{"formula": "AlNi", "sg": "Pm-3m, #221", "case": "B at a vacancy trap on the Ni sublattice, B next to 8 Al and 6 Ni", "xc": "r²SCAN", "remark": "rough, from a coarse k-mesh", "relaxation volume [Å³]": -2.6}
{"formula": "Pt", "sg": "Fm-3m", "case": "Zn on Pt's site", "xc": "RPBE", "remark": "the same calculation in PBEsol missed its lab check", "relaxation volume [Å³]": -1.6, "slope of the formation energy with tensile biaxial strain in the (111) plane [meV/%]": 18, "slope of the formation energy with tensile strain under uniaxial stress along [100] [meV/%]": 4}
{"formula": "W", "case": "beryllium at a substitutional site (Be_W)", "xc": "r²SCAN", "remark": "the same calculation in PBEsol missed its lab check", "relaxation volume [Å³]": -4.6, "slope of the formation energy with tensile biaxial strain in the (110) plane [meV/%]": 109, "slope of the formation energy with tensile strain under uniaxial stress along [100] [meV/%]": 43}
{"formula": "zinc-blende SZn", "sg": "F-43m, #216", "case": "interstitial copper (Cu_i), in the lowest form on its migration path", "xc": "GGA-PBEsol", "remark": "not checked against measurements", "relaxation volume (charge +1, Fermi level at the valence band top) [Å³]": 11.4, "relaxation volume (charge +1, Fermi level at the conduction band bottom) [Å³]": 20.1}
{"formula": "wurtzite ZnO", "sg": "P63mc", "case": "Y on Zn's site, in its lowest form at each charge", "xc": "r²SCAN", "remark": "not checked against measurements", "relaxation volume (charge +1, Fermi level at the valence band top) [Å³]": 11.7, "relaxation volume (charge +1, Fermi level at the conduction band bottom) [Å³]": 13.3, "slope of the formation energy with tensile biaxial strain in the (001) plane (charge +1, Fermi level at the valence band top) [meV/%]": -166, "slope of the formation energy with tensile strain under uniaxial stress along [100] (charge +1, Fermi level at the valence band top) [meV/%]": -44}
{"formula": "sapphire (Al2O3)", "case": "carbon-for-oxygen substitution (C_O), in its lowest form at each charge", "xc": "DD-r2SCAN", "remark": "not checked against measurements", "relaxation volume (charge -1, Fermi level at the valence band top) [Å³]": 6.9, "relaxation volume (charge -1, Fermi level at the conduction band bottom) [Å³]": -1.2}
{"formula": "Ag", "case": "chromium at a substitutional site (Cr_Ag)", "xc": "r²SCAN", "remark": "the same calculation in PBEsol missed its lab check", "relaxation volume [Å³]": -0.6, "slope of the formation energy with tensile biaxial strain in the (111) plane [meV/%]": 5, "slope of the formation energy with tensile strain under uniaxial stress along [100] [meV/%]": 1}
{"formula": "AsGa", "case": "interstitial tungsten (W_i), in its lowest form at each charge", "xc": "r²SCAN", "relaxation volume (charge 0) [Å³]": 7.9, "slope of the formation energy with tensile biaxial strain in the (001) plane (charge 0) [meV/%]": -41, "slope of the formation energy with tensile strain under uniaxial stress along [110] (charge 0) [meV/%]": -20}
{"formula": "4H-CSi", "sg": "P6_3mc, #186", "case": "sulfur-for-carbon substitution (S_C), in its lowest form at each charge", "xc": "r²SCAN", "remark": "not checked against measurements", "relaxation volume (charge +1, Fermi level at the valence band top) [Å³]": 10.4, "relaxation volume (charge +1, Fermi level at the conduction band bottom) [Å³]": 10.7, "slope of the formation energy with tensile biaxial strain in the (001) plane (charge +1, Fermi level at the valence band top) [meV/%]": -313, "slope of the formation energy with tensile strain under uniaxial stress along [100] (charge +1, Fermi level at the valence band top, minimum over orientations) [meV/%]": -130, "slope of the formation energy with tensile strain under uniaxial stress along [100] (charge +1, Fermi level at the valence band top, maximum over orientations) [meV/%]": -116}
{"formula": "cubic O3Sc2", "sg": "Ia-3, #206", "case": "aluminum-for-scandium substitution (Al_Sc), in its lowest form at each charge", "xc": "HSE", "remark": "not checked against measurements", "relaxation volume (charge +1, Fermi level at the valence band top) [Å³]": -6.0, "relaxation volume (charge +1, Fermi level at the conduction band bottom) [Å³]": -4.7}
{"formula": "Ge", "case": "boron–phosphorus complex (B_Ge–P_Ge), in its lowest form at each charge", "xc": "r²SCAN", "relaxation volume (charge 0) [Å³]": -27.4, "slope of the formation energy with tensile biaxial strain in the (001) plane (charge 0) [meV/%]": 160, "slope of the formation energy with tensile strain under uniaxial stress along [110] (charge 0, minimum over orientations) [meV/%]": 76, "slope of the formation energy with tensile strain under uniaxial stress along [110] (charge 0, maximum over orientations) [meV/%]": 81}
{"formula": "Al2Cu", "sg": "I4/mcm, #140", "case": "ruthenium-for-copper substitution (Ru_Cu)", "xc": "r²SCAN", "relaxation volume (192-site supercell) [Å³]": 3.9, "distance from the defect atom to the nearest Cu atom [Å]": 2.51, "Bader charge of the Ru defect atom [e]": -4.14}
{"formula": "Si", "case": "gallium–zinc complex (Ga_Si–Zn_Si), in its lowest form at each charge", "xc": "DD-r2SCAN", "relaxation volume (charge -1, Fermi level at the valence band top) [Å³]": 7.0, "relaxation volume (charge -1, Fermi level at the conduction band bottom) [Å³]": 9.8, "slope of the formation energy with tensile biaxial strain in the (001) plane (charge -1, Fermi level at the valence band top) [meV/%]": -55, "slope of the formation energy with tensile strain under uniaxial stress along [110] (charge -1, Fermi level at the valence band top, minimum over orientations) [meV/%]": -70, "slope of the formation energy with tensile strain under uniaxial stress along [110] (charge -1, Fermi level at the valence band top, maximum over orientations) [meV/%]": 19}
{"formula": "GaP", "case": "vacant phosphorus site (Va_P), in its lowest form at each charge", "xc": "DD-r2SCAN", "remark": "not checked against measurements", "relaxation volume (charge -1, Fermi level at the valence band top) [Å³]": -20.1, "relaxation volume (charge -1, Fermi level at the conduction band bottom) [Å³]": -17.3, "slope of the formation energy with tensile biaxial strain in the (001) plane (charge -1, Fermi level at the valence band top, minimum over orientations) [meV/%]": 30, "slope of the formation energy with tensile biaxial strain in the (001) plane (charge -1, Fermi level at the valence band top, maximum over orientations) [meV/%]": 332, "slope of the formation energy with tensile strain under uniaxial stress along [110] (charge -1, Fermi level at the valence band top, minimum over orientations) [meV/%]": 14, "slope of the formation energy with tensile strain under uniaxial stress along [110] (charge -1, Fermi level at the valence band top, maximum over orientations) [meV/%]": 163}
{"formula": "Nb", "sg": "Im-3m, #229", "case": "bromine at a substitutional site (Br_Nb)", "xc": "r²SCAN", "relaxation volume (216-site supercell) [Å³]": 1.2, "distance from the defect atom to the nearest Nb atom [Å]": 2.70, "displacement of the Br defect atom from the center of its site [Å]": 0.28, "Bader charge of the Br defect atom [e]": -0.88}
{"formula": "Ru2Al3", "sg": "I4/mmm", "case": "off-center F on Al's site, the 2a Al site", "xc": "r²SCAN", "relaxation volume (245-site supercell) [Å³]": 4.6, "distance from the defect atom to the nearest Al atom [Å]": 1.89, "displacement of the F defect atom from the center of its site [Å]": 1.44, "Bader charge of the F defect atom [e]": -0.84}
{"formula": "GaN", "case": "lithium–oxygen complex (Li_Ga–O_N), in its lowest form at each charge", "xc": "HSEsol", "remark": "not checked against measurements", "relaxation volume (charge 0) [Å³]": 1.5, "slope of the formation energy with tensile biaxial strain in the (001) plane (charge 0) [meV/%]": -72, "slope of the formation energy with tensile strain under uniaxial stress along [100] (charge 0, minimum over orientations) [meV/%]": -25, "slope of the formation energy with tensile strain under uniaxial stress along [100] (charge 0, maximum over orientations) [meV/%]": -22}
{"formula": "Pd", "sg": "Fm-3m, #225", "case": "bound vacancy–hydrogen pair, H next to 3 Pd", "xc": "r²SCAN", "remark": "run without spin, though r2SCAN would give the crystal moments; rough, from a coarse k-mesh", "relaxation volume [Å³]": -3.1}
{"formula": "AlMo3", "sg": "Pm-3n, #223", "case": "interstitial aluminum (Al_i), Al-Mo dumbbell on Mo's site, oriented about ⟨011⟩", "xc": "r²SCAN", "relaxation volume (128-site supercell) [Å³]": 22.6, "Bader charge of the interstitial Al atom [e]": 0.89}
{"formula": "ordered Hf0.5Zr0.5O2", "sg": "Pc, #7", "case": "antimony-for-hafnium substitution (Sb_Hf), an ordered alloy, in its lowest form at each charge", "xc": "r²SCAN", "remark": "not checked against measurements", "relaxation volume (charge +1, Fermi level at the valence band top) [Å³]": 1.1, "relaxation volume (charge +1, Fermi level at the conduction band bottom) [Å³]": 3.2, "slope of the formation energy with tensile biaxial strain in the (001) plane (charge +1, Fermi level at the valence band top) [meV/%]": -38, "slope of the formation energy with tensile strain under uniaxial stress along [100] (charge +1, Fermi level at the valence band top) [meV/%]": -66}
{"formula": "bixbyite In2O3", "sg": "Ia-3", "case": "N on O's site, in its lowest form at each charge", "xc": "r²SCAN", "remark": "not checked against measurements", "relaxation volume (charge 0) [Å³]": 2.4}
{"formula": "Rh", "case": "palladium at a substitutional site (Pd_Rh)", "xc": "RPBE", "remark": "the same calculation in PBEsol missed its lab check", "relaxation volume [Å³]": 1.3, "slope of the formation energy with tensile biaxial strain in the (111) plane [meV/%]": -29, "slope of the formation energy with tensile strain under uniaxial stress along [100] [meV/%]": -8}
{"formula": "Ru", "case": "phosphorus at a substitutional site (P_Ru)", "xc": "RPBE", "remark": "the same calculation in PBEsol missed its lab check", "relaxation volume [Å³]": -1.5, "slope of the formation energy with tensile biaxial strain in the (001) plane [meV/%]": 41, "slope of the formation energy with tensile strain under uniaxial stress along [100] [meV/%]": 15}
{"formula": "Au", "sg": "Fm-3m", "case": "Bi on Au's site at the intrinsic stacking fault on (111)", "xc": "r2SCAN (VASP)", "relaxation volume (far from the fault) [Å³]": 11.4}